Crystal; System; Functional; Remark; Result
aqueous half-reaction [MoF3(OH)(H2O)2] + e⁻ ⇌ [MoF3(OH)(H2O)2]⁻; -; r²SCAN-D4/SMD//B3LYP-D4 with 12 explicit outer waters; the method's mean absolute error on like measurements is 0.30 V; standard reduction potential vs SHE -0.26 V
the gas-phase reaction MoO2Cl2(NMe3) → MoO2Cl2 + NMe3; -; a collision-limit estimate on ωB97M(2)//PBE0-D3(BJ); not checked against measurements; "log10 of an upper bound on the high-pressure rate constant in s⁻¹ (200 °C) 8.9; log10 of an upper bound on the high-pressure rate constant in s⁻¹ (300 °C) 10.7; log10 of an upper bound on the high-pressure rate constant in s⁻¹ (400 °C) 11.9"
non-crystalline InGaZnO4; "In atom (bonded to 5 O; 3.03 Å from the defect) at interstitial H (charge -1; as H on metal; nearest metals Zn at 1.7 Å, Ga at 1.9 Å, In at 3.0 Å, In at 3.3 Å and Zn at 3.4 Å)"; HSE06 on r²SCAN geometries; "such values missed their lab check, which had only other elements; a learned potential made the glass; usually not the lowest form at this charge"; quadrupole coupling C_Q of ¹¹⁵In 222 MHz
Si0.5Ge0.5(100), with OH on each dimer's Si and H on its Ge, on alternate sides of the row, after replacing 3.3 OH per nm² by F; A = 1.23 nm² per surface cell; r²SCAN+rVV10; one random arrangement of the alloy; "mean Bader charge before the modification (surface Si bonded to 1 F of the added atoms) 1.08 e; mean Bader charge after the modification (surface Si bonded to 1 F of the added atoms) 1.03 e; mean length of the intact back bonds to Ge, Si before the modification (surface Si bonded to 1 F of the added atoms) 2.403 Å; mean length of the intact back bonds to Ge, Si after the modification (surface Si bonded to 1 F of the added atoms) 2.399 Å"